| Crystal | Space group | System | Theory | 1D u_rms(Cd) at 298 K (r2SCAN) [angstrom] |
|---|---|---|---|---|
| LuCdIn2 | P4/mmm | element: Cd | r²SCAN, harmonic | 0.105 |